Compound	Symmetry	Theory	Volume [Å³ per atom]
Al(OH)F2	Cmm2, orthorhombic	r2SCAN meta-GGA	11.4